Simulation summary

At the revTPSS level, ZrGa3 (Pm-3m, No. 221) shows an E_form of -0.57 eV per atom. At the r²SCAN level, RbGa3O5 (Pbcm, No. 57) shows a position of the hole polaron level relative to the valence band edge of 1.92 eV and a stabilisation energy of the self-trapped hole relative to the delocalised hole of 0.77 eV. At the r²SCAN level, BaGe4O9 (C2) shows an elastic shear modulus of 43 GPa and a Young modulus of 116 GPa. According to r²SCAN, the (11-2) surface of Lu2MgPtO6 (P21/c) has a surface formation energy of 1.74 J m⁻².